With detailed balance with unit sticking on optB88-vdW//rev-vdW-DF2, we obtain for CH2CCHCCH adsorbed on Al/Ir-terminated IrAl(110) (remark: the same calculation in rev-vdW-DF2 missed its lab check on binding energies) a lg(k_des/s⁻¹) at T = 200 °C of -14.9, a lg(k_des/s⁻¹) at T = 300 °C of -8.8 and a lg(k_des/s⁻¹) at T = 400 °C of -4.5.

With LDA on r2SCAN+rVV10 geometries, we obtain for a free-standing (-111) film of 5 cation layers cut from monoclinic (P21/c) ZrO2 (with 2 H2O taken up on each face per 44 Å² cell) (remark: not checked against measurements; sensitive to the arrangement of H) a magnitude of the vacuum-level step across the film of 0.00 eV.

With LAK on r2SCAN geometries, we obtain for an O atom (neighbours Ga at 1.81 Å (which has 3 O), Zn at 1.95 Å (4 O), In at 2.05 Å (5 O); 3.09 Å from the defect) at an O vacancy (charge +1; the missing O was bonded to 1 In, 2 Ga and 1 Zn; nearest metals Ga at 1.8 Å, Zn at 2.1 Å, In at 2.3 Å, Ga at 2.3 Å and Ga at 3.4 Å) in InGaZnO4 (amorphous) (remark: a learned potential made the glass; it may ionize in a larger cell; this form is never the stable one in HSE06) a spin-up minus spin-down s-electron count in the atomic PAW sphere of 0.006 electrons and a p-electron spin moment of the atom within its PAW sphere of 0.044 electrons.

With HSE06 hybrid DFT, we obtain for a Si dangling bond (backed by two Ge and one O) near the interface of HfO2/SiO2 on Si0.75Ge0.25(001) strained to Si (0.4 Å into the Si0.75Ge0.25 from interface 4, the lower (001) face of Si0.75Ge0.25 against SiO2, total charge 0, reaction: Si-H + H2O → Si-OH + H2) (remark: one path at one site in one model; more than one step, with one saddle converged; the products have a lower arrangement; not checked against measurements) an activation energy of the reverse reaction of 1.44 eV.

Calculations on AlMeCl2 adsorbed on α-quartz SiO2(0001) with 9.7 geminal silanols per nm² (0.70 intact molecules per nm²) with r2SCAN+rVV10 yield a net charge of the adsorbed species by Bader partitioning of 0.05 e and a shift in the local vacuum level above the surface upon adsorption of 0.37 eV.

With rev-vdW-DF2, we obtain for the reaction CHCHCHCC* + O* → CCHCHCC* + OH* on the Mo(111) surface (remark: not checked against measurements) a ΔEr (each adsorbed species calculated separately) of 0.59 eV.

With optB88-vdW//rev-vdW-DF2, we obtain for the reaction CH2C(O)CHC(C)O* → CH2C(CH)O* + CCO* on Ru(10-11) (remark: not checked against measurements) a ΔEr (each adsorbed species calculated separately) of -0.02 eV.

Calculations on the gas-phase reaction In(NMe2)3 + NH3 → In(NH2)(NMe2)2 + HNMe2 with r2SCAN-D4//PBE0-D3(BJ) (remark: not checked against measurements) yield a ΔrH(298 K) of -4.3 kJ/mol.

With HSE06 on r2SCAN+rVV10 geometries, we obtain for the polar AbA BcB configuration of parallel bilayer WSe2 (strain: -1% biaxial, stacking order: bottom → top, anions: uppercase) (remark: not checked against measurements) a valence band splitting at the K point (top two bands) of 47 meV and an average electrostatic potential at the top-layer atoms relative to the bottom-layer atoms of -39.3 mV.

Calculations on the elementary step Rh(CH2CHCH2)3* → Rh(CH2CHCH2)2(CH2CHCH)* + H* on H-covered Rh(111) with 12.7 preadsorbed H atoms per nm² (surface cell area 1.57 nm²) with harmonic transition-state theory on optB88-vdW//rev-vdW-DF2 (remark: the same calculation in rev-vdW-DF2 missed its lab check on clean surfaces' barriers; any barrier to entering the layer is left out; may be too fast, as any rise to the separated fragments isn't counted) yield a base-10 logarithm of the reaction probability per incident gas molecule at 300 °C, if not blocked by the layer of 0.0.

With HSE06-D3(BJ)//r2SCAN+rVV10, we obtain for the reaction SiH2Cl* → SiH2* + Cl* (decomposition of an adsorbed fragment; the group's Cl moves to a surface Si atom that is three or more bonds from its site, and its Si atom bonds to a surface Si atom that is two bonds from its site) at the two atoms of one dimer (Si-SiH2Cl and Si-Cl) on otherwise clean Si(001)-(2×1) with one P substituent in the nearest equivalent top site unbonded to the site (2.36 nm² surface cell) (remark: r2SCAN+rVV10 missed its lab check on barriers; a state with two lone dangling bonds may have a lower, spin-polarized form) a reaction barrier referenced to the starting point of the path of 0.59 eV and an overall kinetic barrier (largest cumulative energy climb between any state and a later one) of 0.59 eV.

With r2SCAN+rVV10, we obtain for the fluorinated rutile SnO2(110) surface with 4.7 terminal and 4.7 bridging F atoms per nm², in which 1.6 O atoms per nm² are then each replaced by 2 F (1.29 nm² surface cell) (remark: a rebuilt layer, which a real surface needn't reach; sensitive to the slab's thickness) a number of broken back bonds per cell of 1.